First-principles data

* orthorhombic ordered Ge1.5Si1.5N4 (Imm2), Bi_Ge defect (4-fold site), 1 out of 6: LDA (remark: doubtful: it includes the strain energy of another functional's geometry) substitution energy 4.75 eV
* monoclinic SnPtS2Se2 (Pm), P_Se defect (next to 1 Pt and 2 Sn), 1 out of 8: PET-MAD-S 1.6 (machine-learned potential) (remark: doubtful: it includes the strain energy of another functional's geometry) substitution energy 1.46 eV
* rhombohedral ordered Mg0.5Zn0.5Se (R-3m), Br_Se defect, 1 out of 26: r2SCAN+rVV10 (remark: doubtful: it includes the strain energy of another functional's geometry) substitution energy -0.45 eV
* orthorhombic ordered W0.25Mo0.75Se2 (Pmm2), Fe_Mo defect (site 2 of 3), 1 out of 6: GGA-PBE (remark: doubtful: it includes the strain energy of another functional's geometry) substitution energy 2.32 eV
* Ge3Sn (P3m1), As substituting for Ge (next to 1 Ge and 3 Sn), 1 in 27: SCAN (remark: doubtful: it includes the strain energy of another functional's geometry) substitution energy 0.06 eV
* hexagonal VNbS4 (P-6m2), Ru_Nb defect, 1 out of 4: r²SCAN (remark: doubtful: it includes the strain energy of another functional's geometry) substitution energy 0.91 eV
* TaMoS2Se2 (P-6m2), Nb substituting for Ta, 1 in 4: rev-vdW-DF2 (remark: doubtful: the cells may differ in a second way, such as a distortion that only some of them made, so their differences needn't come from the stated change) substitution energy -0.08 eV
* rhombohedral ordered Sn0.25Si0.75 (R3m), Al_Sn defect, 1 out of 7: r²SCAN substitution energy 0.05 eV
* rhombohedral ordered In0.5Ga0.5P0.75As0.25 (R3m), Cd_In defect (next to 4 P), 1 out of 8: PET-MAD-S 1.6 (machine-learned potential) substitution energy 0.71 eV
* rhombohedral Li6SbBi (R-3m), Ge_Bi defect, -0.5% biaxial strain in the (0001) plane (cubic {111}), 1 in 4 substituted: r2SCAN+rVV10 (remark: doubtful: it includes the strain energy of another functional's geometry) substitution energy 1.21 eV
* trigonal ordered W0.25Mo0.75STe (P3m1), Cl_S defect (site 3 of 4), 1 out of 16: r²SCAN (remark: doubtful: it includes the strain energy of another functional's geometry) substitution energy 0.74 eV
* zinc-blende AlP (F-43m), Hg_Al defect, 1 out of 27: r²SCAN (remark: doubtful: it includes the strain energy of another functional's geometry) substitution energy 2.89 eV
* YAl3N4 (C2/m), Cd substituting for Al (6-fold site), 1 in 12: GGA-PBEsol (remark: doubtful: it includes the strain energy of another functional's geometry) substitution energy 4.55 eV
* trigonal GeSi3C3Sn (P3m1), Al_Ge defect, 1 out of 4: r²SCAN substitution energy 0.14 eV
* trigonal NbWSe4 (P-3m1), As_Se defect (site 4 of 4), 1 out of 24: GGA-PBE (remark: doubtful: it includes the strain energy of another functional's geometry) substitution energy 1.66 eV
* trigonal ordered WS1.5Te0.5 (P3m1), P_S defect (site 3 of 3), 1 out of 12: PBE+D3(BJ) substitution energy 1.50 eV
* La2O3 (P6/mmm), F substituting for O, 1 in 18: GGA-PBE substitution energy -0.44 eV
* tetragonal NaAgSc2Te4 (P4/mmm), I_Te defect (next to 2 Ag and 4 Sc), 1 out of 16: GGA-PBE substitution energy 0.27 eV
* orthorhombic ordered W0.25Mo0.75S2 (Pmm2), Bi_Mo defect (site 2 of 3), 1 out of 6: GGA-PBE (remark: doubtful: it includes the strain energy of another functional's geometry) substitution energy 6.30 eV
* double perovskite Ba2MgWO6 (Fm-3m), Ta_W defect, 1 out of 4: PW91 (remark: doubtful: it includes the strain energy of another functional's geometry) substitution energy -0.30 eV
* rhombohedral Ca2Si3C (R32), P_C defect, 1 out of 4: GGA-PBE substitution energy -1.88 eV
* orthorhombic ordered Ga0.5Al0.5P (Pmc2_1), Ge_P defect (site 1 of 2), 1 out of 16: r²SCAN substitution energy 2.37 eV
* B3 MgSe, Au_Mg defect, 1 out of 27: r²SCAN (remark: doubtful: it includes the strain energy of another functional's geometry) substitution energy 4.18 eV
* GaAlAsSb (Pmm2), Ge substituting for Ga, 1 in 8: PBE+D3 (remark: doubtful: it includes the strain energy of another functional's geometry) substitution energy 0.94 eV